formula & symmetry & functional & result \\
\hline
Ti2TaZn3 & P4/mmm & r2SCAN & Bader volume averaged over Ti sites 12.2 Å3; Bader volume averaged over Ta sites 16.6 Å3; Bader volume averaged over Zn sites 17.3 Å3 \\
Pb2SiO4 & P-1 & r2SCAN & shortest Si–O distance 1.62 Å; shortest Pb–O distance 2.20 Å \\
C16H20CoO10 & P-1 & r2SCAN+rVV10 shifted to the HSE06 gap & zero-frequency electronic refractive index 1.71; electronic dielectric constant 2.92; real refractive index (589 nm) 1.74; static electronic birefringence 0.378; birefringence at 589 nm 0.418; V-number 32 \\
La2NiPd & Amm2 & r2SCAN & ρλ figure of merit along the worst transport axis 17.5 ×10⁻¹⁶ Ω m² \\